First-principles data

We ran HSE06 hybrid DFT on BaP₃ in P2₁/c and found that its calculated largest spacing between adjacent energy levels near the Fermi level is 2.070 eV and its calculated electronic gap between occupied and empty levels is 2.070 eV. We ran AM05 on the neutral Mg(Ag) defect in Ag₄BaMg₂ in I4/mmm (28-atom host supercell, chemical potentials taken from the elemental phases) (remark: doubtful: it includes the strain energy of another functional's geometry) and found that its E_f is 0.11 eV. When Zr3CoNi2Al3 in P-62m is calculated with SevenNet-0 (machine-learned potential), the elastic modulus C44 is 22.28 GPa, the Poisson's ratio (Voigt–Reuss–Hill average) is 0.449, the v_L (polycrystal) is 4.693 km/s, the transverse wave speed c_T in a polycrystalline solid is 1.433 km/s and the elastic Debye temperature θ_D is 193.0 K. When Lu substituting for Pd in PdSe2 in Pa-3 (1 in 8) is calculated with r2SCAN+D3(BJ)-ATM+SOC (remark: doubtful: it includes the strain energy of another functional's geometry), the energy of substitution is -2.77 eV. When the (001) surface of TiNb2 in I4/mmm (9.6 Å film) is calculated with HSEsol, the calculated energy band gap is 0.00 eV. When a two-dimensional structure of F₆NiSn₂ in P3̄ (2-layer slab) is calculated with rVV10, the cleavage energy is 0.55 J m-2. We ran r2SCAN+D3(BJ)-ATM on the F(O) defect in ILaNa₂O₆ in R3̄ (sublattice concentration 1/18) (remark: doubtful: it includes the strain energy of another functional's geometry) and found that its energy of substitution is -0.98 eV. We ran HISS on Ba3Pt7Sn2 in C2/m and found that its DOS near E_F (about ±0.4 eV) is 0.296 states/eV per atom. We ran r2SCAN meta-GGA on FrAuSe in Cmcm and found that its formation energy per atom is -0.85 eV atom⁻¹. When CaF2 in Fm-3m is calculated with r2SCAN+rVV10, the E_onset (α = 10 μm⁻¹) is 8.806 eV, the reflectance at 589 nm is 3.723 %, the refractive index at 589 nm is 1.478, the extinction coefficient at 589 nm is 0.000, the refractive index at 193 nm is 1.590 and the extinction coefficient at 193 nm is 0.000. When it is measured, the refractive index is 1.4 (approximate). We ran MS-B86bl on the Sn(In) defect in Ga₅InS₆ in P3m1 (sublattice concentration 1/4) (remark: doubtful) and found that its total spin moment m_s of the cell is 0.329 μB and its largest single-site spin moment (m_max) is 0.067 μB. When AuNiTe₄ in P2/m is calculated with r2SCAN meta-GGA, the lattice parameter along the a axis is 5.324 Å, the length of lattice vector b is 3.998 Å and the lattice constant c is 7.375 Å. We ran BEEF-vdW on AcBiK₂Te₄ in P2/m and found that its formation energy per atom is -1.07 eV atom⁻¹. When the F(O) defect (3-fold site) in Mg₂O₅W in Cmcm (sublattice concentration 1/30) is calculated with r2SCAN meta-GGA, the total spin moment m_s of the cell is 1 μB and the largest single-site spin moment (m_max) is 0.398 μB. We ran r2SCAN meta-GGA on Sn substituting for In in Li2In2STe3 in C2 (1 in 8) and found that its lattice parameter along the a axis is 13.73 Å, its length of lattice vector b is 6.381 Å, its lattice constant c is 6.225 Å, its average distance from the dopant site to its 4 nearest neighbors is 2.850 Å and its atomic volume change ΔΩ/Ω_0 is 0.597 %. We ran DFT (PBEsol) on B substituting for C (6-fold site) in UCrC2 in Pnma (1 in 16) and found that its energy of substitution is 0.79 eV. When W substituting for Ta (next to 6 Al and 6 Ta) in Ta2Al in I41/amd (1 in 16) is calculated with r2SCAN meta-GGA, the lattice parameter along the a axis is 3.972 Å, the lattice constant c is 25.88 Å, the average distance from the dopant site to its 12 nearest neighbors is 2.874 Å and the atomic volume change ΔΩ/Ω_0 is -0.614 %. When Co₆Ge₄ScSi₂ in P6/mmm is calculated with vdW-DF3-opt2, the DOS near E_F (about ±0.4 eV) is 0.631 states/eV per atom. We ran rev-vdW-DF2 on GaLiO₈Rh₄ in F4̄3m and found that its calculated largest spacing between adjacent energy levels near the Fermi level is 0.755 eV and its calculated electronic gap between occupied and empty levels is 0.755 eV. We ran MS-PBEl on the Hf(Mo) defect in IrMo₃ in Pm3̄n (sublattice concentration 1/24) and found that its DOS near E_F (about ±0.4 eV) is 1.053 states/eV per atom. We ran r2SCAN meta-GGA on VPt4S3Se7 in Cm and found that its DOS near E_F (about ±0.4 eV) is 0.262 states/eV per atom, its electron spin polarization in an energy window around E_F is 41.27 % and its largest single-site spin moment (m_max) is 1.673 μB. We ran r2SCAN meta-GGA on Hf₃IrRu₂ in P4/mmm and found that its lattice parameter along the a axis is 3.267 Å and its lattice constant c is 9.574 Å. When a (101̄1) slab of CsSrBr₃ (cesium strontium bromide) in R3̄ (13.4 Å thick layer) is calculated with r2SCAN meta-GGA, the electron affinity χ is 1.48 eV. When the I(S) defect (next to 4 Cu) in Cu₄NaS₄ in P3̄m1 (with 25% iodine) is calculated with DFT (PBEsol), the DOS near E_F (about ±0.4 eV) is 0.361 states/eV per atom.